Calculated properties

When Sn5S6Te4 (space group P3m1) ((0001) plane strained biaxially by -1.6%) is calculated with HSE06+D3(BJ), the calculated E_g is 0.0 eV.
We ran DFT (PBEsol) on Cu4Rh5 (space group I4/mmm) (at the lattice parameters of Rh5Pt4) and found that its calculated E_g is 0.0 eV.
When MnMg6As2 (space group P-62m) (P-62m site ordering, fraction of unlike pairs = 42%) is calculated with hybrid DFT (HSE06) (remark: not the ground state), the calculated E_g is 0.0 eV.
We ran rev-vdW-DF2 on In2B4PSb5 (space group P3m1) ((0001) plane strained biaxially by -0.75%) and found that its calculated E_g is 0.0 eV.
We ran r2SCAN+D3(BJ) on C10H6As4O4 (space group Fmmm) ((001) plane strained biaxially by -1.2%) and found that its calculated E_g is 0.0 eV.
When C7H6N4O (space group P-1) is calculated with HSE06+D3(BJ), the calculated E_g is 3.0 eV.
When Nb6Mg3O11 (space group P-3m1) ((10-10) in-plane biaxial strain of +1.5%, no out-of-plane cell relaxation) is calculated with LC-ωPBE, the calculated E_g is 6.4 eV.
When MoNb2O8 (space group Cmm2) is calculated with DFT (PBEsol), the calculated E_g is 1.3 eV.
We ran HISS+SOC on Ir3Nb (space group P63/mmc) and found that its calculated E_g is 0.0 eV.
We ran hybrid DFT (HSE06) on monoclinic Pt3Si ((100) in-plane biaxial strain of -3%, no out-of-plane cell relaxation) and found that its calculated E_g is 0.0 eV.
When Eu2H3Cl (space group P-3m1) (+1.6% biaxial strain in the (0001) plane) is calculated with PBEsol+SOC, the calculated E_g is 0.0 eV.
We ran hybrid DFT (HSE06) on BiCuBaS3 (space group P21/m) (uniaxial ε_[010] = +1.5%, ε_⊥ = 0) and found that its calculated E_g is 1.8 eV.